crystal	space group	case	method	surface energy [J/m²]
Ca2Pd3Al	#166	(01-12) facet, terminated by a half layer of PdAl, with Ca beneath	r²SCAN	1.08
CoSn	#191	(10-11) facet, terminated by a half layer of Co, with Sn beneath	r²SCAN	1.29
Sc6AsS4	#63	(100) facet, Sc6AsS4-terminated, with Sc6AsS4 beneath	r²SCAN	1.31
CaCu4P3	#123	(001) facet, terminated by a half layer of Ca, with P beneath	r²SCAN	1.00